DFT results

Formula & Symmetry & Functional & Energy of formation [eV per atom] \\
\hline
trigonal InCo$_3$Mn$_2$ & P-3m1, trigonal & SOGGA & 0.0 \\